First-principles data

formula  space group  method  result
Ga7 Ni3  Im-3m  r2SCAN  compression modulus 118 GPa
Ga1 Pt3 Y4  Pmm2  Eliashberg theory (on r²SCAN's linear response, with PBEsol's spin-orbit correction)  Sommerfeld coefficient γ (r2SCAN, SOC-corrected where applicable) 17.65 mJ/(mol K²); anisotropic Migdal–Eliashberg critical temperature T_c (r²SCAN, SOC-corrected where applicable) 0.5 K; electron-phonon coupling parameter λ_el-ph 0.43; isotropic Migdal–Eliashberg critical temperature 0.3 K; clean-limit λ_L (r2SCAN, SOC-corrected where applicable) 71 nm; r2SCAN superconducting coherence length in the clean limit, including any spin-orbit correction 1137 nm